CuNi3O5 (#8) by r2SCAN meta-GGA (remark: the magnetic order is undecided) -> magnetization M 0.04 μ_B/atom
Mg11GaSe4S8 (#1) by r2SCANh -> cell volume per atom 23.8 Å^3/atom
Lu2MgHfO6 (#148) by r2SCAN meta-GGA -> crystal density 8.62 g/cm³, decomposition energy ΔE_d (compound minus competing phases) 72 meV atom⁻¹, energy of cohesion 6.98 eV/atom
zinc-blende manganese(II) sulfide by r2SCAN meta-GGA -> K_0 60 GPa; vs experimental value: MnS (Fm-3m): bulk modulus = 81 GPa (298 K, isothermal)
Heusler Ni2HfGa, (110) face, spin polarisation off by r2SCAN meta-GGA -> E_surf 1.80 J/m^2
BaRh2B2 (#70), (111) face, sites: 1 by RPA, on RPBE's structures -> E_ads(H) from the RPA -0.65 eV, E_ads(N) from the RPA -1.14 eV, adsorption energy difference (H minus N) in the random phase approximation 0.48 eV
Y6SnS4 (#63) by r2SCAN meta-GGA -> surface energy for the energetically favored orientation and termination 0.78 J/m^2, work function ϕ of the energetically favoured termination of the easiest-to-form crystal face 2.95 eV
Rb4Bi2Si2O7(CO3)2 (#5) by HSE06 hybrid DFT -> theoretical band gap 5.32 eV
InGaTe2 (Pnma) by r2SCAN+rVV10 -> cell volume per atom 33.0 Å^3/atom
monoclinic gallium(III) sulfide by r2SCAN meta-GGA -> crystal density 3.58 g/cm³, decomposition energy ΔE_d (compound minus competing phases) -31 meV atom⁻¹, energy of cohesion 3.70 eV/atom; vs experimental value: density = 3.7 g/cm³ (monoclinic, 298 K), cohesive energy = 3.92 eV per atom (heats of formation)
MgHfAs2 (#166), (10-17) face by r2SCAN meta-GGA -> work function Φ 4.15 eV
W4ReB2P (#140) by r2SCAN meta-GGA -> cell volume per atom 12.3 Å^3/atom